When FeCo2Ni2 (Cm) is calculated with PBEsol, the net moment is 1.4 μB/atom.
We ran r2SCAN on a (100)-oriented film of ScMnSi (thickness: approx. 8 Å, indexing: ordered cell) and found that its net moment is 1.1 μB/atom.
When the CuFeSb(11-20) surface (R3m) (8.1 Å thick film) is calculated with SOGGA, the net moment is 0.9 μB/atom.
We ran PBEsol on the UCuAs2(100) surface (P4/nmm) (5.9 Å thick film) and found that its net moment is 0.5 μB/atom.
We ran r2SCAN on the Pt2NiZn(100) surface (I4/mmm) (7.8 Å thick film) and found that its net moment is 0.3 μB/atom.
When AuCrTe2 (R-3m) is calculated with r2SCAN, the net moment is 0.8 μB/atom.
We ran r2SCAN on the Fe3Ge2(10-11) surface (R-3m) (12.5 Å thick film) and found that its net moment is 1.4 μB/atom.
We ran PBEsol on Co5Cu2 (R-3m) and found that its net moment is 1.1 μB/atom.
When the MnRh2Sb(100) surface (I4/mmm) (4.1 Å thick film) is calculated with r2SCAN, the net moment is 1.2 μB/atom.
When the RuCo4Ni3(110) surface (Pmm2) (10.1 Å thick film) is calculated with PBEsol, the net moment is 1.0 μB/atom.
We ran r2SCAN+rVV10 on the Mn2FeSn(110) surface (F-43m) (8.4 Å thick film) and found that its net moment is 2.5 μB/atom.
When the (100) surface of MnCoZn2 (I4/mmm) (3.6 Å film) is calculated with SOGGA, the net moment is 1.2 μB/atom.